Zr5Al3C2 (Cmcm) was studied in r2SCAN, where its density ρ equals 5.39 g/cc, its formation energy ΔE_cp relative to the most competing phases equals 42 meV atom⁻¹, its cohesive energy (E_coh) equals 6.14 eV per atom and its N(E_F) equals 0.36 per eV per atom.
CoZrAs (F-43m, no. 216) was studied in r2SCAN, where its density ρ equals 7.65 g/cc, its formation energy ΔE_cp relative to the most competing phases equals -3 meV atom⁻¹ and its cohesive energy (E_coh) equals 5.32 eV per atom.
MgV4O5 (I4/m) was studied in r²SCAN+U, where its compression modulus equals 181 GPa.
Within r2SCAN, Sn4Rh3Ru5Fe4 (P-43m, no. 215) is found to have a mean atomic volume of 14.9 Å³/atom.
Within DD-RSH-CAM with spin-orbit coupling, wurtzite zinc telluride is found to have a theoretical smallest vertical gap relative to the band gap E_g, both from DD-RSH-CAM of 0.00 eV.
Within r2SCAN, Zn3Fe2GeS8 (Aem2) is found to have a theoretical energy gap of 0.83 eV.
Within r²SCAN+rVV10, AlKSiAs2 (P63mc, no. 186) is found to have an E_form of -0.46 eV per atom.
Within r2SCAN, Mo3In2N6 (P63/mcm, no. 193) (non-spin-polarized) is found to have a density ρ of 7.98 g/cc, a cohesive energy (E_coh) of 4.91 eV per atom and a N(E_F) of 0.056 per eV per atom.